DFT results

[rev-vdW-DF2] hydroxylated α-cristobalite SiO2(101) (single silanols, 4.9 OH/nm²), band of the bend of OH bonded to Hf and Si (one mode per cell) at the reacting site before the step O-HfI3* + H → O-HfI2* + HI (earlier: HfI4 binds at O-H and loses I as HI), 1.6 nm² supercell (remark: not checked against measurements): infrared intensity I_⊥ (per cell, field perpendicular to the surface plane) = 100 km/mol